{"compound": "TbH3", "space_group": "Pm-3n", "method": "r2SCAN", "cell volume per atom [Å³ per atom]": 8.8}
{"compound": "FePdF4", "space_group": "P-3", "method": "r2SCAN+U", "cell volume per atom [Å³ per atom]": 14.5}